Crystal, Space group, Case, Theory, Remark, Result, expt.
LaYCo6Sn4, P6/mmm, -, PBE, -, density 8.172 g/cm³; mean distance to the nearest neighbour 2.662 Å; lattice constant a 5.609 Å; lattice constant c 7.876 Å; mean distance from the Co site to its 8 nearest neighbours 2.677 Å, -
Ge₃Si, "C2/m, monoclinic", -, PBEsol, -, computed smallest direct gap 0.416 eV, -
FeZn13, C2/m, -0.8% biaxial strain in the (001) plane, r2SCAN, -, density of states within about 0.4 eV of the Fermi level 0.266 states/eV per atom, -
GeSiO₄, "Cmmm, orthorhombic", "ε_[001] = -1.2%, uniaxial", PBEsol, without LO-TO splitting, highest zone-center phonon frequency 878 cm-1, -
W₂MoC₃, "P6̄m2, hexagonal", "ε_[112̄0] = -1%, uniaxial", r2SCAN, -, volume 10.4 Å³/atom, -
Fe₂CoPd, "Imm2, orthorhombic", with the lattice vectors of Fe₂CoNi, PBE, -, density of states within about 0.2 eV of the Fermi level 1.023 states/eV per atom; mean Fermi velocity 2.579 10⁵ m/s; spin polarisation near the Fermi level -38.96 %; largest spin moment on one atom 2.488 μB, -
NiBi2PbO6, R3, -, PBEsol, -, density 9.514 g/cm³; mean distance to the nearest neighbour 2.115 Å; lattice constant a 5.768 Å; lattice constant c 14.17 Å; mean distance from the Pb site to its 6 nearest neighbours 2.214 Å, -
SnSiGe₂, "R3m, rhombohedral", +1.6% (0001) biaxial strain, PBE, -, volume 26.5 Å³/atom, -
NaS, Pm-3m, -, LDA, -, computed band gap 0.00 eV, -
MnTe, "P6₃/mmc, hexagonal", +1.2% (0001) biaxial strain, r2SCAN, -, computed band gap 0.00 eV, "unstrained MnTe (NiAs type, P63/mmc): band gap 1.3 eV"
WNb₂, "P3̄m1, trigonal", -, PBE, -, lowest optical phonon at the zone centre (negative if imaginary) 144.8 cm⁻¹, -
GaSbSeTe2, -, sheet, PBE, doubtful, ionization energy 4.72 eV, -
MgZnSn₂O₆, "R3, rhombohedral", +1.2% (0001) biaxial strain, HSE06@PBE, -, computed band gap 3.61 eV, -
LaFe2P2, I4/mmm, -, SevenNet-0 (machine-learned potential), -, volume 15.9 Å³/atom, -
Pb₃V₂Ge₄O₁₄, "P321, trigonal", -, r2SCAN, -, net magnetic moment 0.17 μB/atom, -
MnCr₂As₂O₁₀, "Fddd, orthorhombic", -, PBE+U, -, net magnetic moment 0.60 μB/atom, -